Simulation summary

## Ga₂Mg₂S₅, sheet, parallel-stacked bilayer, S on top of S
LDA results
ionization energy: 5.6 eV

## Sc₂Se₃, sheet, 180°-twisted bilayer with Se directly above non-interfacial Se
WC results
ionization energy: 6.3 eV